Calculated properties

According to r²SCAN, MoW₃ (Immm) has a volume of 16 A^3/atom.